Calculated properties

dissociation of adsorbed CHCHCHCC into adsorbed CCHCHCC and H on Ru(10$\bar{1}$1) | RPBE//rev-vdW-DF2 (remark: not checked against measurements) | reaction energy (each species adsorbed separately) -0.36 eV
bare Mo(110) surface, reaction [O]* + MoO2Cl2 → Cl* + [O]MoO2Cl* at a full inhibitor layer of CF3COOH (bound by CF3COOH → C2OF3* + O* + ½ H2; 3.9 per nm²), simulation cell cross-section 1.54 nm² | optB88-vdW//r2SCAN+rVV10 (remark: not checked against measurements) | reaction energy (from the separated reactants to the adsorbed products) -0.50 eV | reaction energy (from the separated reactants to the separated products) 3.49 eV
amorphous SiO$_{2}$ surface with an OH density of 4.1 nm⁻², reaction PhSH → SPh* + H* (by S-H scission, opening one of the surface's Si-O bonds; PhSH = benzenethiol), simulation cell cross-section 1.45 nm² | r2SCAN+rVV10 (remark: not checked against measurements; one patch of a glass that a learned potential made; the slab has a lower form) | reaction energy (from the separated reactants to the adsorbed products) 0.10 eV